Simulation summary

Co₃Al₃Si (R3̄m) by PET-OMat-S (machine-learned potential) => single-crystal elastic constant C44 76.53 GPa, polycrystalline Poisson's ratio ν (Hill average) 0.271, polycrystalline longitudinal sound velocity 7.163 km/s, v_t (polycrystal) 4.014 km/s, Debye temperature (elastic) 570.5 K
SrGa₂As₂ (P6₃/mmc) by PBEsol => single-crystal elastic constant C44 40.21 GPa, polycrystalline Poisson's ratio ν (Hill average) 0.221, polycrystalline longitudinal sound velocity 4.583 km/s, v_t (polycrystal) 2.744 km/s, Debye temperature (elastic) 313.2 K
K₂ScTlBr₆ (R3) by PET-MAD-S 1.6+D3(BJ) (machine-learned potential) => single-crystal elastic constant C44 8.13 GPa, polycrystalline Poisson's ratio ν (Hill average) 0.350, polycrystalline longitudinal sound velocity 2.392 km/s, v_t (polycrystal) 1.148 km/s, Debye temperature (elastic) 117.3 K
Ti₄FeAu₃ (P4/mmm) by MACE-MPA-0 (machine-learned potential) => single-crystal elastic constant C44 59.86 GPa, polycrystalline Poisson's ratio ν (Hill average) 0.369, polycrystalline longitudinal sound velocity 4.153 km/s, v_t (polycrystal) 1.894 km/s, Debye temperature (elastic) 251.5 K